quartz (silicon dioxide) (#154), N_O–Na_i pair, charge state +1, total spin 1/2, approximate point group C1 | DD-PBE0 on HSE06 geometries | combined contribution of all nitrogen atoms to the net spin magnetisation: 0.90 electrons | combined contribution of all sodium atoms to the net spin magnetisation: 0.00 electrons | combined contribution of all oxygen atoms to the net spin magnetisation: 0.09 electrons | combined contribution of all silicon atoms to the net spin magnetisation: 0.01 electrons